Calculated properties

We ran r2SCAN on SrZnF4 (space group I41/a) and found that its magnetic moment per atom is 0.00 μB/atom. We ran r2SCAN on orthorhombic Zr2NbC3 (zirconium niobium carbide) (space group Fddd, No. 70) and found that its average volume per atom is 12.4 A^3/atom.